Calculated properties

## α-GaF$_{3}$
DFT (r2SCAN) results
total magnetic moment per atom: 0.00 μ_B/atom